First-principles data

Within r2SCAN+rVV10, a single Ti adatom on Au(111) is found to have a distance to the closest Au atom at the transition state for the easiest surface hop of 2.55 Å, a Δz from the clean surface's topmost atom, at the saddle point of the hop with the lowest activation energy of 1.82 Å, a Bader charge at the saddle point of the lowest-barrier hop of 1.23 e and a size of the adatom's Hirshfeld spin moment at the activated state of the easiest hop of 1.84 μB.